Within transition-state theory with Eckart tunneling on ωB97M-V//ωB97X-D3(BJ), the gas-phase reaction Al(CH3CH(CH3)O)(CH3)2 + Si(OH)(CH3)(OSiH3)2 → Al(OSi(CH3)(OSiH3)2)(CH3CH(CH3)O)(CH3) + CH4 (second reactant: a molecular model of a silanol beside a methyl; surface modeled: a low-k organosilicate) (remark: not checked against measurements; overstated, as the saddle lies below the reactants) is found to have a log₁₀[k∞(100 °C)/(cm³ molec⁻¹ s⁻¹)] of -13.6, a log₁₀[k∞(200 °C)/(cm³ molec⁻¹ s⁻¹)] of -14.6, a log₁₀[k∞(300 °C)/(cm³ molec⁻¹ s⁻¹)] of -15.3 and a log₁₀[k∞(400 °C)/(cm³ molec⁻¹ s⁻¹)] of -15.7.
Within transition-state theory with Eckart tunneling on PBE0-D3(BJ)//ωB97X-D3(BJ), the gas-phase insertion VOCl3 + SiH2 → VO(SiH2Cl)Cl2 (remark: the same calculation in ωB97M-V missed its lab check on rates; overstated, as the saddle lies below the reactants; may be far slower at low pressure) is found to have a log₁₀[k∞(100 °C)/(cm³ molec⁻¹ s⁻¹)] of -9.4, a log₁₀[k∞(200 °C)/(cm³ molec⁻¹ s⁻¹)] of -9.6, a log₁₀[k∞(300 °C)/(cm³ molec⁻¹ s⁻¹)] of -10.1 and a log₁₀[k∞(400 °C)/(cm³ molec⁻¹ s⁻¹)] of -10.4.
Within transition-state theory with Eckart tunneling on PW6B95-D3(BJ)//ωB97X-D3(BJ), the gas-phase addition reaction of WO₂Cl₂ with HI giving WO(OH)Cl₂I (remark: not checked against measurements; part of the path wasn't followed, so the barrier may be higher; may be far slower at low pressure) is found to have a log₁₀[k∞(100 °C)/(cm³ molec⁻¹ s⁻¹)] of -19.4, a log₁₀[k∞(200 °C)/(cm³ molec⁻¹ s⁻¹)] of -18.3, a log₁₀[k∞(300 °C)/(cm³ molec⁻¹ s⁻¹)] of -17.4 and a log₁₀[k∞(400 °C)/(cm³ molec⁻¹ s⁻¹)] of -16.8.
Within transition-state theory with Eckart tunneling on PBE0-D3(BJ)//ωB97X-D3(BJ), the gas-phase ligand exchange Mo(CH2CHCH2)Cp(CO)2 + Zn(C2H5)2 → Mo(C2H5)Cp(CO)2 + Zn(CH2CHCH2)(C2H5) (remark: not checked against measurements) is found to have a log₁₀[k∞(100 °C)/(cm³ molec⁻¹ s⁻¹)] of -33.4, a log₁₀[k∞(200 °C)/(cm³ molec⁻¹ s⁻¹)] of -29.8, a log₁₀[k∞(300 °C)/(cm³ molec⁻¹ s⁻¹)] of -27.4 and a log₁₀[k∞(400 °C)/(cm³ molec⁻¹ s⁻¹)] of -25.8.
the gas-phase proton-transfer reaction RhCl(CO)₂ + N₂H₄ → Rh(NH₂NH)(CO)₂ + HCl was studied in transition-state theory with Eckart tunneling on PBE0-D3(BJ)//ωB97X-D3(BJ) (remark: the same calculation in ωB97M-V missed its lab check on rates; overstated, as the saddle lies below the reactants; the pair may be trapped as a complex), where its log₁₀[k∞(100 °C)/(cm³ molec⁻¹ s⁻¹)] equals -9.9, its log₁₀[k∞(200 °C)/(cm³ molec⁻¹ s⁻¹)] equals -10.3, its log₁₀[k∞(300 °C)/(cm³ molec⁻¹ s⁻¹)] equals -10.9 and its log₁₀[k∞(400 °C)/(cm³ molec⁻¹ s⁻¹)] equals -11.6.
the gas-phase silylation SiCl(CH3)3 + SiH4 → CH3Si(CH3)2SiH3 + HCl was studied in transition-state theory with Eckart tunneling on CCSD(T)//ωB97X-D3(BJ) (remark: not checked against measurements), where its log₁₀[k∞(100 °C)/(cm³ molec⁻¹ s⁻¹)] equals -48.3, its log₁₀[k∞(200 °C)/(cm³ molec⁻¹ s⁻¹)] equals -40.7, its log₁₀[k∞(300 °C)/(cm³ molec⁻¹ s⁻¹)] equals -35.7 and its log₁₀[k∞(400 °C)/(cm³ molec⁻¹ s⁻¹)] equals -32.2.
the gas-phase reaction MoOF4 + C6H5OH → Mo(OC6H5)(OH)F4 (second reactant: a molecular model of a phenolic hydroxyl; surface modeled: an oxidised carbon mask, or a resist) was studied in transition-state theory with Eckart tunneling on ωB97M-V//ωB97X-D3(BJ) (ωB97X-V for some structures) (remark: not checked against measurements), where its log₁₀[k∞(100 °C)/(cm³ molec⁻¹ s⁻¹)] equals -28.7, its log₁₀[k∞(200 °C)/(cm³ molec⁻¹ s⁻¹)] equals -25.9, its log₁₀[k∞(300 °C)/(cm³ molec⁻¹ s⁻¹)] equals -24.0 and its log₁₀[k∞(400 °C)/(cm³ molec⁻¹ s⁻¹)] equals -22.7.
the gas-phase reaction CoCp(CO) + Si(CH3)(OSiH3)3 → Co(Si(OSiH3)3)(CH3)Cp(CO) (second reactant: a molecular model of a methyl; surface modeled: a low-k organosilicate) was studied in transition-state theory with Eckart tunneling on PBE0-D3(BJ)//ωB97X-D3(BJ) (remark: not checked against measurements; another of the model's groups binds in the highest saddle, which may lie too low; needs a change of spin, so may be far slower; a path in another spin may be far faster), where its common logarithm of the limiting high-pressure second-order rate constant in cm³/(molecule·s) at 100 °C via the singlet pathway equals -27.2, its common logarithm of the limiting high-pressure second-order rate constant in cm³/(molecule·s) at 200 °C via the singlet pathway equals -25.2, its common logarithm of the limiting high-pressure second-order rate constant in cm³/(molecule·s) at 300 °C via the singlet pathway equals -23.9 and its common logarithm of the limiting high-pressure second-order rate constant in cm³/(molecule·s) at 400 °C via the singlet pathway equals -22.9.
Within transition-state theory with Eckart tunneling on r2SCAN-D4//ωB97X-D3(BJ), the gas-phase proton-transfer reaction IrF₆ + CH₃OH → Ir(CH₃O)F₅ + HF (remark: the same calculation in ωB97M-V missed its lab check on rates; strong spin-orbit coupling is left out) is found to have a log₁₀[k∞(100 °C)/(cm³ molec⁻¹ s⁻¹)] of -30.3, a log₁₀[k∞(200 °C)/(cm³ molec⁻¹ s⁻¹)] of -26.4, a log₁₀[k∞(300 °C)/(cm³ molec⁻¹ s⁻¹)] of -23.8 and a log₁₀[k∞(400 °C)/(cm³ molec⁻¹ s⁻¹)] of -22.0.
Within transition-state theory with Eckart tunneling on r2SCAN-D4//ωB97X-D3(BJ), the gas-phase silylation reaction Zn(C₂H₅)₂ + SiH₄ → Zn(C₂H₅)(SiH₃) + C₂H₆ (remark: not checked against measurements) is found to have a log₁₀[k∞(100 °C)/(cm³ molec⁻¹ s⁻¹)] of -31.8, a log₁₀[k∞(200 °C)/(cm³ molec⁻¹ s⁻¹)] of -27.9, a log₁₀[k∞(300 °C)/(cm³ molec⁻¹ s⁻¹)] of -25.3 and a log₁₀[k∞(400 °C)/(cm³ molec⁻¹ s⁻¹)] of -23.4.
Within transition-state theory with Eckart tunneling on CCSD(T)//ωB97X-D3(BJ), the metathesis reaction BCl₃ + AlI₃ → BCl₂I + AlClI₂ in the gas phase (remark: not checked against measurements; overstated, as the saddle lies below the reactants; its basis overbinds saddles with such heavy atoms, so the barrier is probably too low) is found to have a log₁₀[k∞(100 °C)/(cm³ molec⁻¹ s⁻¹)] of -14.4, a log₁₀[k∞(200 °C)/(cm³ molec⁻¹ s⁻¹)] of -14.5, a log₁₀[k∞(300 °C)/(cm³ molec⁻¹ s⁻¹)] of -14.6 and a log₁₀[k∞(400 °C)/(cm³ molec⁻¹ s⁻¹)] of -14.6.
the gas-phase silylation reaction MoF₆ + Si₂H₆ → Mo(SiH₃)F₅ + SiH₃F was studied in transition-state theory with Eckart tunneling on r2SCAN-D4//ωB97X-D3(BJ) (remark: not checked against measurements), where its log₁₀[k∞(100 °C)/(cm³ molec⁻¹ s⁻¹)] equals -37.5, its log₁₀[k∞(200 °C)/(cm³ molec⁻¹ s⁻¹)] equals -32.7, its log₁₀[k∞(300 °C)/(cm³ molec⁻¹ s⁻¹)] equals -29.5 and its log₁₀[k∞(400 °C)/(cm³ molec⁻¹ s⁻¹)] equals -27.2.
Within transition-state theory with Eckart tunneling on r2SCAN-D4//ωB97X-D3(BJ), the gas-phase protolysis TaF5 + CH3OH → Ta(CH3O)F4 + HF (remark: the same calculation in ωB97M-V missed its lab check on rates; overstated, as the saddle lies below the reactants) is found to have a log₁₀[k∞(100 °C)/(cm³ molec⁻¹ s⁻¹)] of -12.2, a log₁₀[k∞(200 °C)/(cm³ molec⁻¹ s⁻¹)] of -12.5, a log₁₀[k∞(300 °C)/(cm³ molec⁻¹ s⁻¹)] of -12.7 and a log₁₀[k∞(400 °C)/(cm³ molec⁻¹ s⁻¹)] of -12.8.
the gas-phase protolysis CrO2Cl2 + HCOOH → CrO2(HCOO)Cl + HCl was studied in transition-state theory with Eckart tunneling on PBE0-D3(BJ)//ωB97X-D3(BJ) (remark: the same calculation in ωB97M-V missed its lab check on rates), where its log₁₀[k∞(100 °C)/(cm³ molec⁻¹ s⁻¹)] equals -23.1, its log₁₀[k∞(200 °C)/(cm³ molec⁻¹ s⁻¹)] equals -21.4, its log₁₀[k∞(300 °C)/(cm³ molec⁻¹ s⁻¹)] equals -20.2 and its log₁₀[k∞(400 °C)/(cm³ molec⁻¹ s⁻¹)] equals -19.3.
Within transition-state theory with Eckart tunneling on PW6B95-D3(BJ)//ωB97X-D3(BJ), the gas-phase reaction Si(CH3)3(NHSi(CH3)3) + Si(OH)2(OSiH3)2 → Si(CH3)3(OSi(OH)(OSiH3)2) + Si(CH3)3(NH2) (second reactant: a molecular model of a geminal silanol; surface modeled: silica) (remark: not checked against measurements) is found to have a log₁₀[k∞(100 °C)/(cm³ molec⁻¹ s⁻¹)] of -26.0, a log₁₀[k∞(200 °C)/(cm³ molec⁻¹ s⁻¹)] of -24.4, a log₁₀[k∞(300 °C)/(cm³ molec⁻¹ s⁻¹)] of -23.3 and a log₁₀[k∞(400 °C)/(cm³ molec⁻¹ s⁻¹)] of -22.6.
Within transition-state theory with Eckart tunneling on ωB97M-V//ωB97X-D3(BJ), the abstraction Al(CH₃)₃(g) + H(g) → Al(CH₂)(CH₃)₂(g) + H₂(g) is found to have a log₁₀[k∞(100 °C)/(cm³ molec⁻¹ s⁻¹)] of -14.0, a log₁₀[k∞(200 °C)/(cm³ molec⁻¹ s⁻¹)] of -13.2, a log₁₀[k∞(300 °C)/(cm³ molec⁻¹ s⁻¹)] of -12.6 and a log₁₀[k∞(400 °C)/(cm³ molec⁻¹ s⁻¹)] of -12.2.
Within transition-state theory with Eckart tunneling on r2SCAN-D4//ωB97X-D3(BJ), the gas-phase protolysis SiF4 + N2H4 → SiF3NHNH2 + HF (remark: the same calculation in ωB97M-V missed its lab check on rates) is found to have a log₁₀[k∞(100 °C)/(cm³ molec⁻¹ s⁻¹)] of -26.4, a log₁₀[k∞(200 °C)/(cm³ molec⁻¹ s⁻¹)] of -23.7, a log₁₀[k∞(300 °C)/(cm³ molec⁻¹ s⁻¹)] of -21.9 and a log₁₀[k∞(400 °C)/(cm³ molec⁻¹ s⁻¹)] of -20.5.
Within transition-state theory with Eckart tunneling on PBE0-D3(BJ)//ωB97X-D3(BJ), the metathesis reaction MoOCl₄ + SiH(CH₃)₃ → MoH(O)Cl₃ + SiCl(CH₃)₃ in the gas phase (remark: not checked against measurements) is found to have a log₁₀[k∞(100 °C)/(cm³ molec⁻¹ s⁻¹)] of -21.0, a log₁₀[k∞(200 °C)/(cm³ molec⁻¹ s⁻¹)] of -19.7, a log₁₀[k∞(300 °C)/(cm³ molec⁻¹ s⁻¹)] of -18.8 and a log₁₀[k∞(400 °C)/(cm³ molec⁻¹ s⁻¹)] of -18.2.
the vapor-phase conversion of Ni(PF₃)₃ into NiHCl(PF₃)₃ via HCl oxidative addition was studied in transition-state theory with Eckart tunneling on r2SCAN-D4//ωB97X-D3(BJ) (remark: the same calculation in ωB97M-V missed its lab check on rates; may be far slower at low pressure), where its log₁₀[k∞(100 °C)/(cm³ molec⁻¹ s⁻¹)] equals -10.8, its log₁₀[k∞(200 °C)/(cm³ molec⁻¹ s⁻¹)] equals -11.3, its log₁₀[k∞(300 °C)/(cm³ molec⁻¹ s⁻¹)] equals -11.7 and its log₁₀[k∞(400 °C)/(cm³ molec⁻¹ s⁻¹)] equals -11.9.
the gas-phase proton-transfer reaction RhCl(CO)₂ + H₂O₂ → Rh(OOH)(CO)₂ + HCl was studied in transition-state theory with Eckart tunneling on CCSD(T)//ωB97X-D3(BJ) (remark: the same calculation in ωB97M-V missed its lab check on rates; its basis overbinds saddles with such heavy atoms, so the barrier is probably too low), where its log₁₀[k∞(100 °C)/(cm³ molec⁻¹ s⁻¹)] equals -16.5, its log₁₀[k∞(200 °C)/(cm³ molec⁻¹ s⁻¹)] equals -16.1, its log₁₀[k∞(300 °C)/(cm³ molec⁻¹ s⁻¹)] equals -15.8 and its log₁₀[k∞(400 °C)/(cm³ molec⁻¹ s⁻¹)] equals -15.5.
the gas-phase abstraction Rh(acac)3 + OH → Rh(CH3C(O)CHC(CH2)O)(acac)2 + H2O (acac: acetylacetonate) was studied in transition-state theory with Eckart tunneling on PBE0-D3(BJ)//ωB97X-D3(BJ) (remark: not checked against measurements; overstated, as the saddle lies below the reactants), where its log₁₀[k∞(100 °C)/(cm³ molec⁻¹ s⁻¹)] equals -10.5, its log₁₀[k∞(200 °C)/(cm³ molec⁻¹ s⁻¹)] equals -11.0, its log₁₀[k∞(300 °C)/(cm³ molec⁻¹ s⁻¹)] equals -11.3 and its log₁₀[k∞(400 °C)/(cm³ molec⁻¹ s⁻¹)] equals -11.4.
the gas-phase protolysis Ni(CH2CHCH2)Cp + HI → Ni(CH2CHCH2)I + CpH was studied in transition-state theory with Eckart tunneling on ωB97M-V//ωB97X-D3(BJ) (remark: this method missed its lab check on rates), where its log₁₀[k∞(100 °C)/(cm³ molec⁻¹ s⁻¹)] equals -20.7, its log₁₀[k∞(200 °C)/(cm³ molec⁻¹ s⁻¹)] equals -19.2, its log₁₀[k∞(300 °C)/(cm³ molec⁻¹ s⁻¹)] equals -18.2 and its log₁₀[k∞(400 °C)/(cm³ molec⁻¹ s⁻¹)] equals -17.5.
the gas-phase reaction Hf(CH3)2Cp2 + SiH(OSiH3)3 → HfH(CH3)2Cp + Si(OSiH3)3(cyclo[CHCHCHCHCH]) (second reactant: a molecular model of a hydride; surface modeled: silica) was studied in transition-state theory with Eckart tunneling on PW6B95-D3(BJ)//ωB97X-D3(BJ) (remark: not checked against measurements; another of the model's groups binds in the highest saddle, which may lie too low), where its log₁₀[k∞(100 °C)/(cm³ molec⁻¹ s⁻¹)] equals -38.9, its log₁₀[k∞(200 °C)/(cm³ molec⁻¹ s⁻¹)] equals -34.3, its log₁₀[k∞(300 °C)/(cm³ molec⁻¹ s⁻¹)] equals -31.2 and its log₁₀[k∞(400 °C)/(cm³ molec⁻¹ s⁻¹)] equals -29.1.
Within transition-state theory with Eckart tunneling on PW6B95-D3(BJ)//ωB97X-D3(BJ), the metathesis reaction Si(CH₃)₄ + BH₃ → SiH(CH₃)₃ + BH₂CH₃ in the gas phase (remark: not checked against measurements) is found to have a log₁₀[k∞(100 °C)/(cm³ molec⁻¹ s⁻¹)] of -19.8, a log₁₀[k∞(200 °C)/(cm³ molec⁻¹ s⁻¹)] of -18.4, a log₁₀[k∞(300 °C)/(cm³ molec⁻¹ s⁻¹)] of -17.5 and a log₁₀[k∞(400 °C)/(cm³ molec⁻¹ s⁻¹)] of -16.9.